At the transition-state theory on rev-vdW-DF2//r2SCAN+rVV10 level, tris(methylcyclopentadienyl)yttrium adsorbed on a full inhibitor layer of (dimethylamino)trimethylsilane (bound by SiMe3(NMe2) + H* → SiC3H9* + C2H7N; 2.5 per nm²), less one molecule per cell, on a-HfO2 with an OH site density of 6.7 sites/nm² (supercell area of 1.19 nm²) (remark: not checked against measurements; one patch of a glass that a learned potential made; with estimated vibrations) shows an Arrhenius parameter Ea of molecular desorption at 250 °C of 0.76 eV, a log10 of the molecular desorption rate constant in s⁻¹ at 150 °C of 9.2, a log10 of the molecular desorption rate constant in s⁻¹ at 250 °C of 10.9 and a log10 of the molecular desorption rate constant in s⁻¹ at 350 °C of 12.1.